Computed values

* single gas-phase pair of neutral P and I atoms, lowest electronic state found, positive if the I end is positive: scalar-relativistic r2SCAN dipole moment (1.2 Å apart) 1.57 D, dipole moment (1.3 Å apart) 1.50 D, dipole moment (1.4 Å apart) 1.57 D, dipole moment (1.5 Å apart) 1.68 D, dipole moment (1.6 Å apart) 1.76 D, dipole moment (1.8 Å apart) 1.70 D